## ZrPtGe [F-43m]
r²SCAN results
remark: signs depend on the cell's orientation
r41^el: 1.76 pm/V